Computed values

Task: estimate the transition-state theory on r²SCAN+rVV10 result for the reaction GaCH3* → Ga* + CH3* (decomposition of an adsorbed fragment; the group's CH3 moves to a surface Ge atom that is three or more bonds from its site) bridging neighbouring atoms of two dimers in one row (Ge and Ge) on otherwise clean Ge(001)-2×1 (2.56 nm² cell) (remark: this method missed its lab check on barriers).
Answer: log10(k/s⁻¹) at 300 °C 6.1, log10(k/s⁻¹) at 400 °C 7.1 and log10(k/s⁻¹) at 500 °C 7.8

Task: estimate the transition-state theory on RPBE//r²SCAN+rVV10 result for the etch step (*O)2Si(OH)2 + H2O(g) + H2O(g) → (*O)Si(OH)3 + *OH + H2O(g) (H2O breaking the Si-O back bond, with a second H2O as the proton's relay; once the site has reacted with 1 H2O) on α-quartz SiO2(10-10) with 7.6 vicinal silanols per nm² (1.31 nm² cell) (remark: r2SCAN+rVV10 missed its lab check on barriers; a higher saddle may lie on the way).
Answer: log₁₀ of the surface reaction rate constant k (s⁻¹) from the adsorbed state at 25 °C -19.6, log₁₀ of the surface reaction rate constant k (s⁻¹) from the adsorbed state at 250 °C -6.5 and log₁₀ of the surface reaction rate constant k (s⁻¹) from the adsorbed state at 600 °C 0.3